DFT results

Task: estimate the DFT (r2SCAN) result for La8AgAu2 (space group C2/m).
Answer: density of states at the Fermi level with spin-orbit coupling 0.87 per eV per atom

Q: What does DFT (r2SCAN) give for Y3AuAl3Sn2 (space group P-62m)?
A: The density of states at the Fermi level with spin-orbit coupling is 0.45 per eV per atom.